Calculated properties

[B1WC] orthorhombic Cl2LiO4Sb3 (Amm2): volume per atom = 15.8 Å^3/atom
[DD-r2SCANH] BiGaSeO6 (P312), on the lattice of BiGaTeO6: calculated smallest direct gap = 3.453 eV